## tetragonal ordered ZnTe0.5Se0.5 in P-4m2
PET-OMAD-S+D3(BJ) (machine-learned potential) results
E_mix (ref. ZnSe and ZnTe, both F-43m): 21.58 meV/atom